Computed values

[r2SCAN meta-GGA] hexagonal Ti5Ge3 (space group P63/mcm), Au on the Ti site (15-fold site), 1 out of 20: electronic density of states near the Fermi level (within about 0.4 eV) = 0.667 states/eV per atom
[HSE06 hybrid DFT] orthorhombic cesium selenide(010) slab (space group Fdd2), 19.2 Å thick film: ionisation energy = 3.00 eV
[r2SCAN+D3(BJ)-ATM] tetragonal Ru2SrSiP(100) slab (space group I4mm), 8.2 Å thick film: workfunction = 3.87 eV
[r2SCAN meta-GGA] trigonal NiPdK2H6(11-20) slab (space group P-3m1), 8.4 Å thick film: workfunction = 2.45 eV
[HSE06 hybrid DFT] tetragonal Ir2Ta (space group I41/amd) (remark: doubtful: it includes the strain energy of another functional's geometry): formation energy = -0.84 eV atom⁻¹
[r2SCAN meta-GGA] orthorhombic Zn5Hg2Se7 (space group Imm2): lattice constant a = 4.086 Å, cell length b = 28.73 Å, lattice parameter c = 5.832 Å
[HSE03] trigonal Cr2Ti4C3N3 (space group P3m1), neutral Ti on the Cr site (next to 3 C and 3 N), 48-site supercell: total magnetization of the cell = 17.13 Bohr magnetons, maximum local spin moment = 2.522 Bohr magnetons
[r2SCAN+SOC] tetragonal Ga2Ti2Hf(100) slab (space group P4/mbm), 10.8 Å thick film: calculated band gap = 0.00 eV